DFT results

Task: estimate the HSEsol+SOC result for ordered PbCdS1.5Te0.5 in Cm, No. 8.
Answer: theoretical electronic band gap 0.88 eV

Task: estimate the r2SCAN result for the (100) surface of TiFe2Al5 in I4/mmm (9.8 Å film).
Answer: theoretical electronic band gap 0.00 eV

Task: estimate the HSEsol result for ordered Sr0.25Ca0.75Se in Pm-3m, No. 221.
Answer: theoretical electronic band gap 2.88 eV

Q: What does OFR2 give for the (0 1 0) In5TaTi6 surface in Cmmm, No. 65 (19.7 Å film)?
A: The theoretical electronic band gap is 0.00 eV.

Q: What does LDA give for a (11-20) surface slab of AlGa2Ni2 (about 8 Å thick (on the ordered crystal's own axes), with Sn for the outermost Al)?
A: The theoretical electronic band gap is 0.00 eV.

Task: estimate the HLE17 result for CdMg2O3 in Cc, No. 9.
Answer: theoretical electronic band gap 2.86 eV

Task: estimate the HISS result for the (1 1 0) Au4ZrSc5 surface in P4/mmm, No. 123 (4.7 Å film).
Answer: theoretical electronic band gap 0.00 eV

Q: What does HSE06 give for the (1 1 0) ordered Sc0.5In0.25Al0.25N surface in P4/mmm, No. 123 (11.1 Å film)?
A: The theoretical electronic band gap is 1.51 eV.

Task: estimate the HSE06 result for YTiCu3Pd3 in Pm.
Answer: theoretical electronic band gap 0.00 eV

Q: What does WC give for TiAuAl in Cmcm?
A: The theoretical electronic band gap is 0.00 eV.

Task: estimate the HSE06 result for the (0 0 1) Zn2Fe surface in Cmcm, No. 63 (6.3 Å film).
Answer: theoretical electronic band gap 0.00 eV

Q: What does HSEsol give for a (101) surface slab of Pd4Si (about 9 Å thick)?
A: The theoretical electronic band gap is 0.00 eV.